Computed values

When ordered Mg0.5Cd0.25Zn0.25S (space group P3m1) (-1.2% biaxial strain in the (0001) plane) is calculated with MACE-MPA-0 (machine-learned potential), the volume is 22.9 Å³/atom. We ran DFT-PBEsol on Zn5Ag (space group Cmmm) (-1.5% uniaxial strain along [010]) and found that its volume is 14.3 Å³/atom.